DFT results

LAK on r2SCAN geometries predicts that an In atom (bonded to 6 O at 2.08 to 2.36 Å) in amorphous In-Ga-Zn oxide (In:Ga:Zn = 2:1:1) (defect-free, quenched sample 1) (remark: such values missed their lab check, which had only other elements; a learned potential made the glass) has a QCC C_Q for In-115 of 266 MHz.
HSE06 on r2SCAN geometries gives an In atom (bonded to 5 O; to 6 O without the defect; 2.52 Å from the defect) at an O vacancy (charge +2; the missing O was bonded to 1 In, 1 Ga and 1 Zn; nearest metals Zn at 2.0 Å, Ga at 2.5 Å, In at 2.5 Å, Zn at 3.2 Å and Ga at 3.6 Å) in amorphous In-Ga-Zn oxide (In:Ga:Zn = 4:2:3) (remark: such values missed their lab check, which had only other elements; a learned potential made the glass) a QCC C_Q for In-115 of 209 MHz.